Simulation summary

RPBE gives Ti5Ge4 (Pnma) (remark: +1.34 eV on another face) a RPBE adsorption energy of H relative to that of N of 0.63 eV.